Computed values

O vacancy close to the Si(001)/Si<sub>4</sub>O<sub>5</sub>N<sub>2</sub> interface, 4.7 Å into the amorphous Si4O5N2 from interface 1, total charge 0, reaction: among the atoms of Si-Si + H2, a step that breaks H-H and forms Si-H and Si-H by DFT (r2SCAN) (remark: one path at one site in one model; may include a change elsewhere in the stack; not checked against measurements) => energy of the final state relative to the initial state -2.64 eV
Ru [P6<sub>3</sub>/mmc], in uniaxial strain normal to (10-10), lateral lattice held by DFT (r2SCAN) => spacing of the Ru-Ru neighbours stretched most by the load at 0% strain in tension 2.704 Å, spacing of the Ru-Ru neighbours stretched most by the load at 1.2% strain in tension 2.729 Å, spacing of the Ru-Ru neighbours stretched most by the load at 3% strain in tension 2.765 Å, spacing of the Ru-Ru neighbours stretched most by the load at 6% strain in tension 2.827 Å, spacing of the Ru-Ru neighbours stretched most by the load at 9% strain in tension 2.889 Å, spacing of the Ru-Ru neighbours stretched most by the load at 12% strain in tension 2.951 Å